| crystal | system | method | remark | result |
|---|---|---|---|---|
| hydroxylated α-cristobalite SiO2(101) with 4.9 single silanols per nm² | reaction O-SiH(NMe2)2* + NH3 → O-SiH(NH2)(NMe2)* + HNMe2 (co-reactant's ligand exchange; following O-H* + SiH(NMe2)3 → O-SiH(NMe2)2* + HNMe2; the grafted Si is bonded to one O of the surface), A = 1.63 nm² per surface cell | rev-vdW-DF2//r2SCAN+rVV10 | not checked against measurements | E_ads of the unreacted molecule (negative = bound) -0.66 eV; ΔE_rxn from the separated reactants to the separated products 0.27 eV; ΔE_rxn from the separated reactants to the separated products, at the most favourable site found -0.06 eV; ΔE_rxn from the separated reactants to the adsorbed products, prior to desorption -0.46 eV; desorption energy of the volatile product 0.74 eV |
| Si0.5Ge0.5(100)-(2×1), with one Cl on each dimer atom | etch step Cl2(g) → Cl (held as an anion, near the surface but with no covalent bond to it) + Cl (on the site's own Ge and its neighbour Si), with the surface's Ge-Si (the named bond) parted (the first reaction of Cl2 near the Ge-Si dimer bond of (*Si)2(*SiCl)GeCl), at a site where one Si atom starts bonded to Cl at 2.04, Ge at 2.38, Ge at 2.39, Ge at 2.46 Å, 1.22 nm² cell | RPBE//r2SCAN+rVV10 | not checked against measurements; one random arrangement of the alloy | adsorption energy E_ads prior to reaction, with negative values for exothermic adsorption 0.12 eV; reaction energy relative to the separated reactants 0.72 eV |
| otherwise H-covered Si(001)-2×1 | reaction Si4H10(g) → Si2H5* + Si2H5* (dissociative adsorption) at the two atoms of one dimer (bare Si and bare Si), 2.36 nm² cell | RPBE//r2SCAN+rVV10 | not checked against measurements | E_ads of the unreacted molecule (negative = bound) 0.33 eV; reaction energy from separated reactants to product -1.57 eV |
| clean Ge(001)-(2×1) | reaction Si3H8(g) → Si2H5* + SiH3* (dissociative adsorption; the two halves go to facing atoms of two dimer rows) at whichever two nearby dimer atoms give the lowest path (bare Ge and bare Ge), A = 2.56 nm² per surface cell | RPBE//r2SCAN+rVV10 | not checked against measurements | E_ads of the unreacted molecule (negative = bound) 0.29 eV; reaction energy from separated reactants to product -0.48 eV; product energy referenced to the separated reactants, at the energetically preferred site found -0.94 eV |
| ZrO2(-111) (monoclinic phase, bare surface) | etch step HF(g) → F (on 1 Zr) + H (on 1 O) (HF splitting its H-F bond, starting over Zr and O), surface area of 1.33 nm² per cell | ωB97M-V//r2SCAN+rVV10 | not checked against measurements | adsorption energy E_ads prior to reaction, with negative values for exothermic adsorption -0.33 eV; reaction energy relative to the separated reactants -2.13 eV |